Computed values

Crystal, Case, Method, Remark, Shortest bond length between an H atom of the adsorbate and an W atom of the surface [Å]
B2H6 on the bare tungsten (110) surface, molecularly adsorbed at 0.88 per nm², RPBE, "partly dissociated, with a bond stretched by over 18%; at best metastable, as a reacted form is lower in r2SCAN+rVV10", 1.81